[DFT-PBE] WC-type MoP(11-20) surface, film thickness 9.6 Å: density of states within about 0.2 eV of the Fermi energy = 0.894 states/eV per atom
[DFT-PBE] BaHfZn2(110) surface (No. 123), film thickness 9.9 Å: density of states within about 0.2 eV of the Fermi energy = 0.828 states/eV per atom
[DFT (r2SCAN)] PtPdMg2(010) surface (No. 12), film thickness 9.0 Å: density of states within about 0.2 eV of the Fermi energy = 0.408 states/eV per atom
[DFT-PBE] α-Bi (remark: doubtful): density of states within about 0.2 eV of the Fermi energy = 0.046 states/eV per atom
[DFT (r2SCAN)] TaAl(11-20) surface (No. 187), film thickness 4.4 Å: density of states within about 0.2 eV of the Fermi energy = 0.596 states/eV per atom
[DFT-PBE] NbO2 (No. 194), isolated sheet, number of layers: 1: density of states within about 0.2 eV of the Fermi energy = 0.720 states/eV per atom
[DFT-PBEsol] ordered Ta0.5Nb0.5N(010) surface (No. 25), film thickness 4.4 Å: density of states within about 0.2 eV of the Fermi energy = 0.963 states/eV per atom
[DFT-PBEsol] Fe(111) surface (No. 225), film thickness 21.6 Å (remark: doubtful): density of states within about 0.2 eV of the Fermi energy = 1.768 states/eV per atom
[DFT (r2SCAN)] B11 ZrAg (P4/nmm), (110) surface, 9.7 Å film: density of states within about 0.2 eV of the Fermi energy = 0.713 states/eV per atom
[DFT-PBE] HfSTe (No. 156), isolated sheet, number of layers: 1: density of states within about 0.2 eV of the Fermi energy = 0.156 states/eV per atom
[DFT-PBE] ordered Zr0.5Ti0.5Si (No. 26): density of states within about 0.2 eV of the Fermi energy = 0.287 states/eV per atom
[DFT-PBE] Li2Au5 (No. 12): density of states within about 0.2 eV of the Fermi energy = 0.283 states/eV per atom
[DFT-PBE] RhSi, (010)-oriented film, ~9 Å thick, outermost Rh replaced by Co: density of states within about 0.2 eV of the Fermi energy = 0.438 states/eV per atom
[PW91] tetragonal SnP(100) surface, film thickness 5.8 Å (remark: doubtful): density of states within about 0.2 eV of the Fermi energy = 0.701 states/eV per atom
[optB88-vdW] TaWN2(100) surface (No. 44), film thickness 5.8 Å: density of states within about 0.2 eV of the Fermi energy = 0.619 states/eV per atom
[DFT (r2SCAN)] BaPtSi3 (I4mm), (100) surface, 4.4 Å film (remark: doubtful): density of states within about 0.2 eV of the Fermi energy = 0.504 states/eV per atom